fluorinated (1̄11) facet of m-HfO₂ carrying 18.3 F per nm², one impact of a neutral 50 eV Ar atom, incident along the normal, aimed at a point 0.1 Å from the middle of the widest gap between the top atoms, on a line that passes 1.73 Å from F 1.0 Å above the top and 1.85 Å from F 0.3 Å above the top, slab at 0 K / r2SCAN molecular dynamics (remark: the total energy wasn't well conserved; one trajectory, not a mean) / greatest recoil energy of any of the slab's O atoms 1.20 eV / greatest recoil energy of any of the slab's Hf atoms 16.96 eV